* C7H3F2As [P21/m]: evGW0@r²SCAN calculated lowest direct band-gap energy E<sub>dir</sub> 4.701 eV